- rhombohedrally stacked H-MoTe2 bilayer (AbA/BcB from bottom to top), layers pressed together at 2 GPa, registry given from bottom to top, anions as capital letters: optB86b-vdW (remark: not checked against measurements) valence band maximum relative to the vacuum above -4.843 eV, conduction band minimum relative to the vacuum above -4.047 eV
- AbA/CaC/AcA/CbC-stacked 4-layer WS2, atomic planes listed from the bottom, A/B/C for anions and a/b/c for cations: rev-vdW-DF2 (remark: not checked against measurements) valence band maximum relative to the vacuum above -5.436 eV, conduction band minimum relative to the vacuum above -4.319 eV
- monolayer of In2Se3 based on the α-In2Se3 structure, ε_xx = ε_yy = +4%, geometry optimized from a polar structure, bottom metal CN = 4, top metal CN = 6: PBEsol with spin-orbit coupling (remark: not checked against measurements) valence band maximum relative to the vacuum above (at 0.41 of the way from Γ to M) -6.487 eV, conduction band minimum relative to the vacuum above (at Γ) -5.870 eV
- a 5-layer stack of MoS2 in AbA CaC AbA BaB AbA stacking, sites lettered from the bottom, anions in capitals: HSE06 on r²SCAN+rVV10 geometries (remark: not checked against measurements) valence band maximum relative to the vacuum above (at Γ) -5.775 eV, share of the valence band maximum on layer 1 from the bottom 5 %, share of the valence band maximum on layer 2 from the bottom 24 %, share of the valence band maximum on layer 3 from the bottom 39 %, share of the valence band maximum on layer 4 from the bottom 26 %, share of the valence band maximum on layer 5 from the bottom 6 %
- vertical stack of 4 MoSe2 monolayers arranged as AbA CaC AbA BaB, atomic planes listed from the bottom, A/B/C for anions and a/b/c for cations: r²SCAN+rVV10 (remark: not checked against measurements) valence band maximum relative to the vacuum above (at Γ) -5.266 eV, share of the valence band maximum on layer 1 from the bottom 8 %, share of the valence band maximum on layer 2 from the bottom 35 %, share of the valence band maximum on layer 3 from the bottom 44 %, share of the valence band maximum on layer 4 from the bottom 12 %, conduction band minimum relative to the vacuum above (at 0.56 of the way from Γ to K) -4.136 eV
- 3-layer-thick WSe2 film with an AbA–CaC–AcA stacking pattern, atomic planes listed from the bottom, A/B/C for anions and a/b/c for cations: LDA (remark: not checked against measurements) valence band maximum relative to the vacuum above -5.105 eV, conduction band minimum relative to the vacuum above -4.027 eV
- 5-layer stack of BN in Ab Bc Ca Bc Ca stacking, atomic planes listed from the bottom, A/B/C for anions and a/b/c for cations: LDA (remark: not checked against measurements) valence band maximum relative to the vacuum above -5.838 eV, conduction band minimum relative to the vacuum above -1.825 eV
- AbbA CbA-stacked antiparallel heterobilayer of PtS2 on GaS, stacking written from the bottom layer up, anion sites capitalized, lattice mismatch fully accommodated by strain: rev-vdW-DF2 with spin-orbit coupling (remark: not checked against measurements) valence band maximum relative to the vacuum above (at 0.27 of the way from Γ to K) -6.163 eV, share of the valence band maximum on layer 1 from the bottom 37 %, share of the valence band maximum on layer 2 from the bottom 63 %, conduction band minimum relative to the vacuum above (at 0.46 of the way from Γ to M) -4.797 eV, share of the conduction band minimum on layer 1 from the bottom 4 %, share of the conduction band minimum on layer 2 from the bottom 96 %
- an antiparallel bilayer of CdI2-type CaCl2 on InSe in AbbA BaC stacking, sites lettered from the bottom, anions in capitals, strained to a common lattice: optB86b-vdW (remark: not checked against measurements) valence band maximum relative to the vacuum above -6.064 eV, conduction band minimum relative to the vacuum above -4.514 eV
- van der Waals heterostructure of monolayer WSe2 on polar monolayer In2S3 (α-In2Se3 structure), 30°-twisted 2×2-on-√3×√3 heterostructure, misfit strain in the polar layer, its octahedral side in contact, its dipole directed away from WSe2: rev-vdW-DF2 with spin-orbit coupling (remark: not checked against measurements; rough, as the gap is nearly or fully closed) valence band maximum relative to the vacuum above (at K in the supercell's folded zone) -5.091 eV, share of the valence band maximum on layer 1 from the bottom 1 %, share of the valence band maximum on layer 2 from the bottom 99 %, conduction band minimum relative to the vacuum above (at Γ in the supercell's folded zone) -5.271 eV, share of the conduction band minimum on layer 1 from the bottom 70 %, share of the conduction band minimum on layer 2 from the bottom 30 %
- a parallel bilayer of PtSe2 on GaSe in AbbA BcA stacking, sites lettered from the bottom, anions in capitals, strained to a common lattice: r²SCAN+rVV10 (remark: not checked against measurements) valence band maximum relative to the vacuum above (at 0.21 of the way from Γ to K) -5.765 eV, share of the valence band maximum on layer 1 from the bottom 41 %, share of the valence band maximum on layer 2 from the bottom 59 %, conduction band minimum relative to the vacuum above (at 0.48 of the way from Γ to M) -4.403 eV, share of the conduction band minimum on layer 1 from the bottom 5 %, share of the conduction band minimum on layer 2 from the bottom 95 %
- 4-layer stack of WSi2N4 in AbBcBbA BcCaCcB CaAbAaC AbBcBbA stacking, atomic planes listed from the bottom, A/B/C for anions and a/b/c for cations: r²SCAN+rVV10 (remark: not checked against measurements) valence band maximum relative to the vacuum above (at Γ) -4.807 eV, share of the valence band maximum on layer 1 from the bottom 90 %, share of the valence band maximum on layer 2 from the bottom 10 %, share of the valence band maximum on layer 3 from the bottom 0.00 %, share of the valence band maximum on layer 4 from the bottom 0.00 %, conduction band minimum relative to the vacuum above (at K) -2.960 eV
- bilayer of α-In2Se3-type Ga2S3 (fourfold side up) on α-In2Se3-type Ga2S3 (fourfold side down) in AbBcA BcAaB stacking, atomic planes listed from the bottom, A/B/C for anions and a/b/c for cations: rev-vdW-DF2 (remark: not checked against measurements) valence band maximum relative to the vacuum above -5.524 eV, conduction band minimum relative to the vacuum above -3.988 eV
- two-layer SnSe2 with antiparallel alignment and atomic planes ordered AbC AcB from bottom to top, under +4% biaxial strain, stacking listed bottom to top, anions in uppercase: HSE06 on r²SCAN+rVV10 geometries (remark: not checked against measurements) valence band maximum relative to the vacuum above (at 0.41 of the way from Γ to K) -6.673 eV, share of the valence band maximum on layer 1 from the bottom 50 %, share of the valence band maximum on layer 2 from the bottom 50 %, conduction band minimum relative to the vacuum above (at M) -5.335 eV, share of the conduction band minimum on layer 1 from the bottom 35 %, share of the conduction band minimum on layer 2 from the bottom 65 %
- H-type MoS2/WS2 heterobilayer with AbA/CbC stacking (bottom/top), stacking written from the bottom layer up, anion sites capitalized, lattice mismatch fully accommodated by strain: rev-vdW-DF2 (remark: not checked against measurements) valence band maximum relative to the vacuum above -5.645 eV, conduction band minimum relative to the vacuum above -4.395 eV